Computed values

Q: What does ωB97M-V//ωB97X-D3(BJ) give for the gas-phase dissociation MoBr2 → MoBr + Br (remark: not checked against measurements)?
A: The BDE at 0 K is 3.22 eV.

Q: What does DFT-r2SCAN give for yttrium on the tantalum site in ferroelectric LiTaO<sub>3</sub> in #161?
A: The d<sub>min</sub>(Y–O), q = +2 is 2.10 Å, the off-center distance of the Y dopant, charge state +2 is 0.09 Å, the d<sub>min</sub>(Y–O), q = -1 is 2.13 Å, the off-center distance of the Y dopant, charge state -1 is 0.03 Å, the d<sub>min</sub>(Y–O), q = -2 is 2.15 Å and the off-center distance of the Y dopant, charge state -2 is 0.05 Å.